| Compound | System | Functional | Remark | Vertical ionization energy from occupied level 24 (counted from the HOMO, degenerate levels as one) [eV] | Vertical ionization energy from occupied level 25 (counted from the HOMO, degenerate levels as one) [eV] | Vertical ionization energy from occupied level 26 (counted from the HOMO, degenerate levels as one) [eV] | Vertical ionization energy from occupied level 27 (counted from the HOMO, degenerate levels as one) [eV] | Vertical ionization energy from occupied level 28 (counted from the HOMO, degenerate levels as one) [eV] | Vertical ionization energy from occupied level 29 (counted from the HOMO, degenerate levels as one) [eV] |
|---|---|---|---|---|---|---|---|---|---|
| gaseous SiCl3(iPr-amd) | name: trichloro(N,N'-diisopropylacetamidinato)silane | G0W0@ωB97X-D3(BJ)//ωB97X-D3(BJ) | not checked against measurements | 21.0 | 22.7 | 24.0 | 24.1 | 24.3 | 24.4 |